Relaxed structures from a DFT study of the etch step CHF3(g) → CHF2 (on 1 As) + F (on 1 Ga) (CHF3 breaking its C-F bond) on bare GaAs(110)

They can include metastable forms, forms that only their symmetry keeps from distorting, and reference structures, such as a clean host or a free molecule. Many lattices were held, and may come from another functional. Learned potentials proposed many of the starting structures, and made any amorphous part.

A slab (30 As, 1 C, 3 F, 30 Ga and 1 H atoms), relaxed in r2SCAN+rVV10 with the first 24 atoms held:
65
Lattice="11.9803 0 0 0 11.2952 0 0 0 25" pbc="T T F"
As 1.997 1.584 6
As 5.99 1.583 6.001
As 9.984 1.584 6
As 1.997 7.231 6
As 5.99 7.231 6
As 9.984 7.231 6
Ga 0 0.397 6.671
Ga 3.993 0.396 6.671
Ga 7.987 0.396 6.671
Ga 0 6.044 6.671
Ga 3.993 6.044 6.671
Ga 7.987 6.044 6.671
Ga 1.996 2.787 8.159
Ga 5.99 2.787 8.159
Ga 9.984 2.787 8.159
As 0 4.211 8.239
As 3.993 4.21 8.239
As 7.987 4.21 8.239
Ga 1.997 8.434 8.158
Ga 5.99 8.434 8.159
Ga 9.984 8.434 8.158
As 0 9.858 8.238
As 3.993 9.858 8.238
As 7.987 9.858 8.238
As 1.994 1.435 10.234
As 5.991 1.435 10.238
As 9.985 1.434 10.237
Ga 3.991 5.649 10.234
Ga 7.987 5.649 10.235
Ga 11.978 5.651 10.234
As 1.995 7.086 10.238
As 5.988 7.084 10.236
As 9.982 7.086 10.236
Ga 0 11.291 10.239
Ga 3.992 11.294 10.24
Ga 7.988 11.293 10.239
As 3.986 4.204 12.222
As 7.983 4.212 12.23
As 11.972 4.221 12.23
As 0.001 9.863 12.243
As 3.992 9.871 12.244
As 7.984 9.862 12.241
Ga 1.982 2.79 12.307
Ga 5.987 2.784 12.317
Ga 9.98 2.79 12.311
Ga 2.002 8.441 12.314
Ga 5.984 8.442 12.308
Ga 9.982 8.439 12.311
Ga 3.98 0.395 13.844
Ga 7.976 0.405 13.811
Ga 11.976 0.412 13.808
Ga 3.984 6.03 13.792
Ga 8.002 6.041 13.802
Ga 11.976 6.049 13.808
As 1.984 1.614 14.471
As 5.984 1.598 14.481
As 9.975 1.596 14.478
As 1.999 7.232 14.477
As 5.989 7.213 14.455
As 9.984 7.248 14.483
F 3.634 10.264 16.081
H 4.423 8.492 16.621
C 4.335 9.519 16.982
F 5.535 10.087 17.123
F 3.686 9.584 18.143

A slab (30 As, 1 C, 3 F, 30 Ga and 1 H atoms), relaxed in r2SCAN+rVV10 with the first 24 atoms held:
65
Lattice="11.9803 0 0 0 11.2952 0 0 0 25" pbc="T T F"
As 1.997 1.584 6
As 5.99 1.583 6.001
As 9.984 1.584 6
As 1.997 7.231 6
As 5.99 7.231 6
As 9.984 7.231 6
Ga 0 0.397 6.671
Ga 3.993 0.396 6.671
Ga 7.987 0.396 6.671
Ga 0 6.044 6.671
Ga 3.993 6.044 6.671
Ga 7.987 6.044 6.671
Ga 1.996 2.787 8.159
Ga 5.99 2.787 8.159
Ga 9.984 2.787 8.159
As 0 4.211 8.239
As 3.993 4.21 8.239
As 7.987 4.21 8.239
Ga 1.997 8.434 8.158
Ga 5.99 8.434 8.159
Ga 9.984 8.434 8.158
As 0 9.858 8.238
As 3.993 9.858 8.238
As 7.987 9.858 8.238
Ga 7.991 0 10.245
As 1.99 1.428 10.226
As 5.99 1.439 10.242
As 9.993 1.428 10.234
Ga 3.975 5.648 10.228
Ga 11.978 5.645 10.238
Ga 8.002 5.653 10.226
As 1.989 7.087 10.244
As 5.988 7.063 10.212
As 9.988 7.09 10.242
Ga 3.989 11.294 10.246
Ga 0.003 11.278 10.25
As 0.009 4.207 12.224
As 3.978 4.168 12.197
As 7.987 4.179 12.193
Ga 5.951 8.548 12.165
Ga 1.98 2.729 12.328
Ga 9.997 2.769 12.315
Ga 2.029 8.464 12.306
Ga 9.983 8.451 12.312
As 0.006 9.869 12.276
As 3.971 9.943 12.265
As 7.99 9.886 12.264
Ga 5.982 2.734 12.367
Ga 0.01 0.436 13.848
Ga 3.775 5.929 13.796
Ga 8.208 5.934 13.795
Ga 0.017 6.023 13.806
Ga 7.944 0.43 13.866
As 5.992 6.961 14.1
Ga 3.972 0.202 14.196
As 1.989 1.624 14.492
As 5.967 1.614 14.517
As 9.971 1.604 14.486
As 1.964 7.279 14.521
As 10.036 7.263 14.52
F 3.949 10.276 15.544
F 7.084 9.033 15.575
C 6.037 8.162 15.714
H 5.113 8.738 15.829
F 6.281 7.41 16.814

A slab (30 As, 1 C, 3 F, 30 Ga and 1 H atoms), relaxed in r2SCAN+rVV10 with the first 24 atoms held:
65
Lattice="11.9803 0 0 0 11.2952 0 0 0 25" pbc="T T F"
As 1.997 1.584 6
As 5.99 1.583 6.001
As 9.984 1.584 6
As 1.997 7.231 6
As 5.99 7.231 6
As 9.984 7.231 6
Ga 0 0.397 6.671
Ga 3.993 0.396 6.671
Ga 7.987 0.396 6.671
Ga 0 6.044 6.671
Ga 3.993 6.044 6.671
Ga 7.987 6.044 6.671
Ga 1.996 2.787 8.159
Ga 5.99 2.787 8.159
Ga 9.984 2.787 8.159
As 0 4.211 8.239
As 3.993 4.21 8.239
As 7.987 4.21 8.239
Ga 1.997 8.434 8.158
Ga 5.99 8.434 8.159
Ga 9.984 8.434 8.158
As 0 9.858 8.238
As 3.993 9.858 8.238
As 7.987 9.858 8.238
As 1.994 1.434 10.236
As 5.989 1.433 10.234
As 9.983 1.433 10.236
Ga -0.001 5.649 10.237
Ga 3.99 5.65 10.234
Ga 7.986 5.651 10.233
As 1.995 7.087 10.239
As 5.988 7.085 10.237
As 9.983 7.086 10.236
Ga -0.001 11.291 10.239
Ga 3.991 11.293 10.239
Ga 7.987 11.292 10.24
As 3.989 4.202 12.22
As 7.984 4.211 12.224
As 11.976 4.213 12.229
As 3.991 9.869 12.243
As 7.983 9.861 12.241
As 11.979 9.861 12.241
Ga 1.989 2.785 12.312
Ga 5.989 2.783 12.311
Ga 9.979 2.788 12.31
Ga 1.999 8.44 12.317
Ga 5.983 8.441 12.31
Ga 9.981 8.439 12.312
Ga 3.987 0.388 13.847
Ga 7.979 0.406 13.808
Ga 11.978 0.409 13.806
Ga 3.981 6.026 13.792
Ga 7.997 6.036 13.798
Ga 11.973 6.044 13.802
As 1.988 1.605 14.477
As 5.989 1.604 14.473
As 9.979 1.595 14.477
As 1.996 7.226 14.478
As 5.987 7.209 14.455
As 9.98 7.24 14.478
F 3.832 10.196 16.039
H 4.737 8.576 16.814
F 5.825 10.26 16.918
C 4.64 9.648 16.992
F 4.093 9.911 18.177

A slab (30 As, 1 C, 3 F, 30 Ga and 1 H atoms), relaxed in r2SCAN+rVV10 with the first 24 atoms held:
65
Lattice="11.9803 0 0 0 11.2952 0 0 0 25" pbc="T T F"
As 1.997 1.584 6
As 5.99 1.583 6.001
As 9.984 1.584 6
As 1.997 7.231 6
As 5.99 7.231 6
As 9.984 7.231 6
Ga 0 0.397 6.671
Ga 3.993 0.396 6.671
Ga 7.987 0.396 6.671
Ga 0 6.044 6.671
Ga 3.993 6.044 6.671
Ga 7.987 6.044 6.671
Ga 1.996 2.787 8.159
Ga 5.99 2.787 8.159
Ga 9.984 2.787 8.159
As 0 4.211 8.239
As 3.993 4.21 8.239
As 7.987 4.21 8.239
Ga 1.997 8.434 8.158
Ga 5.99 8.434 8.159
Ga 9.984 8.434 8.158
As 0 9.858 8.238
As 3.993 9.858 8.238
As 7.987 9.858 8.238
Ga 0.001 -0.001 10.238
Ga 3.991 0 10.234
Ga 7.988 -0.001 10.237
As 1.996 1.438 10.238
As 5.989 1.436 10.236
As 9.984 1.435 10.237
Ga 3.99 5.649 10.236
Ga 7.986 5.649 10.234
Ga 11.977 5.647 10.238
As 1.993 7.084 10.237
As 5.988 7.084 10.237
As 9.982 7.085 10.237
As 3.988 4.218 12.235
As 7.985 4.214 12.229
As 11.975 4.214 12.235
As 3.99 9.857 12.222
As 7.983 9.86 12.236
As 11.977 9.862 12.236
Ga 1.993 2.793 12.314
Ga 5.986 2.796 12.305
Ga 9.979 2.788 12.312
Ga 1.993 8.436 12.313
Ga 5.987 8.436 12.315
Ga 9.98 8.437 12.313
Ga 3.983 0.377 13.809
Ga 7.983 0.397 13.809
Ga 11.975 0.403 13.807
Ga 7.982 6.045 13.801
Ga 3.986 6.054 13.807
Ga 11.976 6.051 13.803
As 1.994 1.591 14.473
As 5.982 1.59 14.456
As 9.977 1.593 14.48
As 1.989 7.243 14.481
As 5.988 7.235 14.477
As 9.977 7.238 14.476
F 4.055 10.1 15.937
F 5.944 10.25 17.011
C 4.639 10.504 17.1
H 4.454 0.275 17.253
F 4.12 9.772 18.083
